Simulation summary

[LC-ωPBE] CuAgAu₂In₂Al₂Te₈ in C2, No. 5: formation energy referenced to the I4̄ phases of CuAuInAlTe₄ and AgAuInAlTe₄ = 3.212 meV/atom